Simulation summary

Sc₆MnAs₂ in P-62m, No. 189, (10-10)-oriented surface, slab thickness = 18.7 Å by TASK => DOS within ~0.2 eV of EF 0.645 states/eV per atom
Sc3FeC4 in Immm, (010) surface, 8.6 Å film by HSE => DOS within ~0.2 eV of EF 0.211 states/eV per atom, degree of spin polarisation around EF -20.84 %, largest atomic spin magnetic moment 2.913 Bohr magnetons
Ti2Pt2InBi in Fdd2, Ir substituting for Pt, 1 in 8 by r²SCAN => unit cell dimension a 8.850 Å, unit cell dimension b 8.842 Å, c-axis lattice parameter 12.56 Å, mean distance between the dopant and its 8 nearest neighbours 2.683 Å, relative change in volume per atom -0.113 %
AgInSe₂ in R-3m, No. 166, (11-20)-oriented surface, slab thickness = 3.9 Å by HSE => calculated Eg^dir 3.301 eV; vs experiment: bulk AgInSe2 (chalcopyrite, I-42d): band gap = 1.24 eV
U₂Ni₃Al in P6₃/mmc, No. 194, (10-10)-oriented surface, slab thickness = 13.4 Å by SevenNet-0 (machine-learned potential) => surface formation energy 1.45 J/m2
Pd₅Au₂Sb in I4/mmm, No. 139, (100)-oriented surface, slab thickness = 4.1 Å by r²SCAN => calculated energy band gap 0.00 eV
Rb₂KCoH₆ in Fm-3m, No. 225, (110)-oriented surface, slab thickness = 8.8 Å by HSE => film thickness t from the outermost nuclear positions 8.002 Å, shortest interatomic distance 1.534 Å
K3CuC4N4 in R3c, neutral K interstitial, 48-atom cell by SCAN+rVV10 => calculated width of the largest electronic gap close to EF 4.227 eV, calculated energy of the lowest unoccupied state relative to the highest occupied state 0.000 eV
ilmenite-type MgGeO₃ in R-3, No. 148, (10-11)-oriented surface, slab thickness = 8.2 Å by r²SCAN => electron affinity 3.06 eV
Ca₂MgPt₄Al₃ in P-4m2, No. 115, silver-on-magnesium substitution, 1 in every 4 substituted by GGA-PBEsol => ΔE_sub 0.90 eV
Mg₃RhPt₂ in P-3m1, No. 164 by optPBE-vdW => DOS within ~0.4 eV of EF 0.244 states/eV per atom
CuAg3Zn2Sn2S8 in P1 by r2SCAN-L (remark: doubtful: it includes the strain energy of another functional's geometry) => formation energy referenced to the Pmc21 phases of Cu₂ZnSnS₄ and Ag₂ZnSnS₄ 6.287 meV/atom
Ag₁₅In₄Bi in P4/mmm, No. 123, neutral indium vacancy defect (site 2 of 2), 40-atom simulation cell by r2SCAN+SOC => DOS within ~0.4 eV of EF 0.302 states/eV per atom
Y₂PdGa in Fm-3m, No. 225, (110)-oriented surface, slab thickness = 5.0 Å by r²SCAN => surface formation energy 1.07 J/m2
Hf3TaNb2C6 in C2/m, (010) surface, 4.8 Å film by BEEF-vdW => DOS within ~0.2 eV of EF 0.545 states/eV per atom
VSnS₄ in P2/c, No. 13, nanosheet, 2-layer-thick film by r2SCAN+D3(BJ) => largest atomic spin magnetic moment 1.142 Bohr magnetons
Pt₂Ni₃Sn₄ in P3m1, No. 156 by GGA-PBEsol => enthalpy of formation -0.40 eV atom⁻¹
ordered TlBr₀.₈I₀.₂ in C2/m, No. 12, (100)-oriented surface, slab thickness = 13.5 Å by HSE => mean nearest-neighbour distance 3.186 Å, film thickness t from the outermost nuclear positions 12.21 Å, shortest interatomic distance 3.061 Å
Ta₃VN₄ in P-6m2, No. 187, (11-20)-oriented surface, slab thickness = 4.3 Å by SevenNet-0+D3(BJ) (machine-learned potential) => surface formation energy 2.77 J/m2
L12 TiAl3 in Pm-3m, Cd substituting for Ti, 25% Cd by HSE => DOS within ~0.4 eV of EF 0.358 states/eV per atom
SrZnBiH in P3m1, No. 156, (11-20)-oriented surface, slab thickness = 11.2 Å by r2SCAN+D4 => ionization potential (IP) 4.35 eV
ordered Cd₀.₇₅Zn₀.₂₅S₀.₅Te₀.₅ in P3m1, No. 156, neutral zinc vacancy defect, 32-atom simulation cell by r²SCAN (remark: doubtful: the result may have an error that comes from the set-up or the analysis) => average nearest-neighbor outward relaxation at the defect site -0.086 Å
Zr₂V₃Ir in P6₃/mmc, No. 194, neutral zirconium vacancy defect, 36-atom simulation cell by r²SCAN => DOS within ~0.4 eV of EF 1.090 states/eV per atom
Mg₂PdGa₃ in P6₃/mmc, No. 194 by PET-OMat-S (machine-learned potential) => volume 17.5 Å^3/atom